Computed values

Zr2Ta5C7 in C2/m, #12 was studied in DFT (PBEsol), where its cell parameter a equals 10.55 Å, its b lattice parameter equals 3.182 Å, its cell parameter along the c axis equals 9.537 Å, its density ρ equals 12.21 g/cm^3, its average distance from each atom to its closest neighbor equals 2.224 Å and its angle between the a and c axes of the conventional cell equals 95.80 deg. NaAuTe in Cmcm, #63 (on the lattice of CuAuTe) was studied in DFT (PBEsol), where its average distance from each atom to its closest neighbor equals 2.863 Å and its ⟨dNN⟩ (Na site, 6-fold coordination) equals 3.062 Å. Within DFT (PBE), Fe2CoNi in P-6m2, #187 is found to have a magnetic moment of 1.57 Bohr magnetons per atom. SrGe6N8 in Imm2, #44 was studied in r2SCAN meta-GGA, where its cell volume per atom equals 13.6 Å³ per atom. Within DFT-LDA, ZrWO5 in Pm, #6 (remark: doubtful: it includes the strain energy of another functional's geometry) is found to have a formation energy per atom of -2.91 eV/atom. In2Ga2PSb3 in R3m, #160 was studied in DFT (PBEsol), where its cell parameter a equals 4.349 Å, its cell parameter along the c axis equals 42.74 Å, its density ρ equals 5.444 g/cm^3 and its average distance from each atom to its closest neighbor equals 2.599 Å. bcc In was studied in MS2, where its electronic density of states near the Fermi level (within about 0.2 eV) equals 0.447 states/eV per atom and its average Fermi velocity equals 15.79 10⁵ m/s. InAl2Sb3 in P3m1, #156 was studied in DFT (PBEsol), where its cell volume per atom equals 31.0 Å³ per atom. ordered W0.5Mo0.5Te2 in P-6m2, #187 was studied in optB88-vdW (remark: doubtful), where its effective mass of electrons equals 0.90 m_e. NiAuAg6In4 in Cm, #8 (+2% biaxial strain in the (010) plane, other dimensions held) was studied in r2SCAN meta-GGA, where its electronic density of states near the Fermi level (within about 0.4 eV) equals 0.349 states/eV per atom, its strain energy equals 8.017 meV atom⁻¹ and its avg. in-plane stress (+ = tension) equals 3.315 GPa. ordered ZnS0.5Se0.5 in P4/mmm, #123 was studied in PW91, where its elastic constant C33 equals 139.7 GPa and its elastic constant C44 equals 42.82 GPa. Within DFT-LDA, Ga2InAlP4 in P3m1, #156 is found to have a cell volume per atom of 21.2 Å³ per atom. Within DFT (PBEsol), CuCNSe in R3m (remark: without LO-TO splitting) is found to have a top zone-centre optical mode of 2179 cm-1. KBiHf2O6 in Pmm2, #25 was studied in DFT (PBE) (remark: doubtful), where its effective mass of electrons equals 1.29 m_e. ThSbS in P4/nmm, #129 was studied in SevenNet-0 (machine-learned potential), where its softest optical mode frequency at q = 0 (negative if unstable) equals 40.07 cm-1. SnTiMoTe6 in Cm, #8 was studied in rev-vdW-DF2, where its cell parameter a equals 14.69 Å, its b lattice parameter equals 3.734 Å, its cell parameter along the c axis equals 9.218 Å, its density ρ equals 6.927 g/cm^3, its average distance from each atom to its closest neighbor equals 2.780 Å and its angle between the a and c axes of the conventional cell equals 102.9 deg. Within rev-vdW-DF2, SnPO3 in C2/m, #12 is found to have a formation energy per atom of -1.71 eV/atom. TaNb5 in P2/m, #10 was studied in PET-MAD-S 1.6 (machine-learned potential) (remark: without LO-TO splitting), where its top zone-centre optical mode equals 161 cm-1. Within DFT (PBE), LaYRu4Sb4 in C2/m (-0.75% uniaxial strain along [001]) is found to have a calculated band-gap energy of 0.00 eV. AgFeC2O6 in R-3 (-1% uniaxial strain along [0001]) was studied in DFT (PBE) (remark: not the ground state), where its softest optical mode frequency at q = 0 (negative if unstable) equals 95.01 cm-1. ZrSnO4 in Cmmm was studied in DFT-LDA (remark: without LO-TO splitting), where its top zone-centre optical mode equals 763 cm-1. ordered Sn0.5Si0.5O2 in I41md, #109 (-0.5% uniaxial strain along [001]) was studied in rigid-ion Morse (force field), where its cell volume per atom equals 10.2 Å³ per atom. Within rSCAN, Ca2ScNbO6 in P4/mmm is found to have a formation energy per atom of -3.23 eV/atom. Within GLLB-SC, ordered Sn0.125Si0.875C in Pm, #6 (+4.5% shear strain between [010] and [100]) is found to have an effective mass of electrons of 0.37 m_e. Experiment gives LiTaO3 (R3c) a band gap of 4.7 eV. Within AM05, LiTaO3 in Pm-3m is found to have a calculated band-gap energy of 2.34 eV. Measurements on BP (F-43m) find a shear modulus of 136 GPa, a Young's modulus of 324 GPa, a C11 of 315 GPa (293 K), a C12 of 100 GPa (293 K) and a C44 of 160 GPa (zincblende, 298 K, Brillouin scattering). zinc-blende BP was studied in PBEsol+D3, where its modulus of rigidity (Hill average) equals 159.4 GPa, its Hill-averaged Young's modulus equals 360.4 GPa, its elastic constant C11 equals 333.7 GPa, its elastic constant C12 equals 77.12 GPa and its elastic constant C44 equals 184.2 GPa. In the lab, SnO2 (rutile, P42/mnm) shows a band gap of 3.7 eV. Within GW (G0W0 from PBE), SnO2 in P42/nmc, #137 is found to have a calculated band-gap energy of 1.90 eV. NbMoSe2Te2 in P-6m2 (at 1.5 GPa) was studied in vdW-DF-cx, where its cell volume per atom equals 22.6 Å³ per atom. Within r2SCAN meta-GGA, Y3InN4 in C2/m (C2/m order with 46% unlike pairs) is found to have a formation energy per atom of -1.50 eV/atom. Within r2SCAN meta-GGA, In6PAs5 in P3m1, #156 is found to have a formation energy per atom of -0.38 eV/atom. Within RPBE, Fe2CoPt in R3m, #160 is found to have a magnetic moment of 1.89 Bohr magnetons per atom. ZrAlN2 in P-3m1 was studied in SevenNet-l3i5 (machine-learned potential), where its B0 equals 218 GPa.